Computed values

Compound & Space group & Case & Theory & Remark & Result \\
\hline
α-quartz SiO2 & P3221 & C on O's site next to interstitial Li, net spin 0 μB at charge +3 and 1 μB at charge +2 & HISS & the same atoms are lower as another defect; one charge is never the lowest (negative U); the pair isn't bound at some charges; an unsure charge correction; such values missed their lab check & full width at half maximum of the emission band at 0 K for electron capture at charge +3 0.81 eV \\
rutile TiO2 & P42/mnm & Mn on Ti's site, net spin 4 μB at charge -1 and 5 μB at charge -2 & HISS & depends on the cell's size; the host also self-traps holes; such values missed their lab check & spectral width of the emission at T = 0 K (h⁺ capture, initial q = -2) 0.65 eV \\
4H-silicon carbide & - & Al$_{Si}$-V$_{Si}$ pair, on the hexagonal site of Si and the quasi-cubic site of Si, net spin 3 μB at charge -2 and 2 μB at charge -3 & HSE06 & the spin is unsure; the pair isn't bound at some charges; such values missed their lab check & spectral width of the emission at T = 0 K (h⁺ capture, initial q = -3) 0.38 eV \\
HfZrO4 & Pc & C on O's site, on the O site with 2 Hf + 2 Zr neighbours at a mean 2.19 Å, net spin 1 μB at charge +5 and 0 μB at charge +4 & DD-r²SCAN & it has rearranged away from the named sites; one charge is never the lowest (negative U); an unsure charge correction; a lower structure may be missing; such values missed their lab check & full width at half maximum of the emission band at 0 K for electron capture at charge +5 0.65 eV \\